DFT results

Task: estimate the hybrid DFT (HSE06) result for the (10-10) surface of Mg2In7 (P-31m) (10.3 Å film).
Answer: calculated band gap 0.00 eV

Task: estimate the r²SCAN-L result for hexagonal MgPdGa (P-62m).
Answer: calculated band gap 0.00 eV

Q: What does AM05 give for orthorhombic AuTlSb (Pna2_1) (remark: doubtful: it includes the strain energy of another functional's geometry)?
A: The formation energy per atom is 0.00 eV/atom.

Q: What does rev-vdW-DF2 give for monoclinic AgGaP2Se4S2 (C2)?
A: The mean atomic volume is 22.8 Å³/atom.

Task: estimate the r²SCAN+SOC result for tetragonal ZrPtIn2 (P4/mmm).
Answer: average DOS within approximately ±0.4 eV of the Fermi level 0.427 states/eV per atom

Q: What does hybrid DFT (HSE06) give for tetragonal V4W3Mn (P4/mmm) (remark: doubtful: it includes the strain energy of another functional's geometry)?
A: The formation energy per atom is 0.08 eV/atom.

Task: estimate the PET-OMat-S (machine-learned potential) result for a neutral Rh vacancy in tetragonal LaRhAsO (P4/nmm) (pure-element reservoirs, 32-atom supercell).
Answer: E_f 1.27 eV

Q: What does PBEsol+DMFT give for the (100) surface of La2Pd2Cu (Immm) (9.1 Å film)?
A: The calculated band gap is 0.00 eV.

Task: estimate the DFT (PBEsol) result for a neutral Al vacancy in orthorhombic La2Ru2Al (Immm) (pure-element reservoirs, 35-atom supercell).
Answer: E_f 2.62 eV

Task: estimate the LAK result for a Bi substitutional on Ta in tetragonal Cs2TaClBr5 (I4mm) (1/4 substitution).
Answer: average DOS within approximately ±0.4 eV of the Fermi level 0.609 states/eV per atom

Q: What does HLE16 give for a nanosheet of orthorhombic AgC4N3 (Ima2) (2-layer slab)?
A: The electron affinity (EA) is 4.05 eV.

Task: estimate the DFT (PBEsol) result for the (111) surface of Y2FeGa6 (Fm-3m) (4.9 Å film).
Answer: mean NN distance 2.576 angstrom, slab thickness between the outermost nuclei 2.852 angstrom and shortest interatomic distance d_min 2.444 angstrom

Task: estimate the MGGAC result for the tetragonal Y3Au2Zn (110) surface (P4/mmm) (film thickness 12.6 Å).
Answer: work function 3.54 eV

Task: estimate the r²SCAN+SOC result for a neutral Y vacancy (7-fold site) in rhombohedral Y4RuIr2 (R-3m) (28 atoms/cell).
Answer: average DOS within approximately ±0.4 eV of the Fermi level 0.618 states/eV per atom

Task: estimate the DFT (PBEsol) result for Mn substituting for W in WV2O6 (P42/mnm) (1 in 4) (remark: doubtful: the cell isn't fully relaxed).
Answer: average DOS within approximately ±0.4 eV of the Fermi level 0.556 states/eV per atom, near-EF spin polarization 45.64 %, cell spin magnetic moment 15.68 μB and max. atomic spin moment ms 3.136 μB

Task: estimate the r²SCAN+rVV10 result for a Cd substitutional on Al (next to 6 Al and 6 W) in hexagonal Ti2W2AlC3 (P-6m2) (dopant: Cd, 12.5%) (remark: doubtful: the cells may differ in a second way, such as a distortion that only some of them made, so their differences needn't come from the stated change).
Answer: average DOS within approximately ±0.4 eV of the Fermi level 0.436 states/eV per atom

Task: estimate the DFT (LDA) result for monoclinic Sn3Ge4Si5 (Cm).
Answer: average DOS within approximately ±0.4 eV of the Fermi level 0.118 states/eV per atom

Task: estimate the DFT (LDA) result for the hexagonal RbZnP (11-20) surface (P-6m2) (film thickness 8.1 Å).
Answer: IP 3.44 eV

Q: What does DFT (r2SCAN) give for La substituting for Ca (site 1 of 2) in Ca2Al3Si4 (P21) (1 in 8)?
A: The substitution energy is -0.64 eV.

Q: What does DFT (r2SCAN) give for a film with its surfaces parallel to the (101) planes of CuInSn (~11 Å thick ({111} of the parent cubic lattice), outermost In replaced by Pd)?
A: The calculated band gap is 0.00 eV.

Q: What does r²SCAN+rVV10 give for the orthorhombic ZrIrGa2 (110) surface (Cmcm) (film thickness 7.7 Å)?
A: The surface formation energy is 2.34 J/m2.

Task: estimate the DFT (LDA) result for the cubic ScIrBi (110) surface (F-43m) (film thickness 6.8 Å).
Answer: surface formation energy 1.42 J/m2

Q: What does r²SCAN+D3(BJ)-ATM give for a P substitutional on N (site 1 of 3) in monoclinic N5S5Cl (C2/c) (1/20 substitution)?
A: The substitution energy is -0.12 eV.

Task: estimate the DFT (r2SCAN) result for the monoclinic SrPt2SnAs (010) surface (P2_1/m) (film thickness 4.5 Å).
Answer: surface formation energy 0.69 J/m2

Q: What does hybrid DFT (HSE06) give for monoclinic MoInO4 (P2_1/c) (remark: doubtful: differences from other cells or methods may come from unequal k-meshes, smearings or other settings)?
A: The max. atomic spin moment ms is 0.628 μB.

Q: What does DFT (PBEsol) give for Si substituting for Sb in SrMn2Sb2 (P-3m1) (1 in 12) (remark: doubtful)?
A: The cell spin magnetic moment is 0.111 μB and the max. atomic spin moment ms is 3.783 μB.

Task: estimate the DFT (r2SCAN) result for an In substitutional on Ge in monoclinic Na2GeHfSe4 (P2/m) (1/4 substitution) (remark: doubtful).
Answer: cell spin magnetic moment 0.334 μB and max. atomic spin moment ms 0.060 μB

Q: What does r²SCAN+SOC give for the tetragonal WRu2Si (110) surface (P4/mmm) (film thickness 6.0 Å)?
A: The work function is 4.77 eV.

Q: What does DFT (r2SCAN) give for Cs2NaFeBr6 (I4/mmm) (remark: not the ground state)?
A: The max. atomic spin moment ms is 4.010 μB.

Q: What does DFT (LDA) give for the trigonal CaSn2Te3 (11-20) surface (P-3m1) (film thickness 4.5 Å)?
A: The calculated direct band gap is 1.730 eV.

Q: What does r²SCAN+D3(BJ) give for a Sc substitutional on Ti in tetragonal BaTiO3 (P4mm) (1/8 substitution) (remark: doubtful)?
A: The cell spin magnetic moment is 0.914 μB.

Q: What does DFT (r2SCAN) give for a (10-10) film of Pd6Sn2Si (about 12 Å thick (on the ordered crystal's own axes))?
A: The work function is 4.63 eV.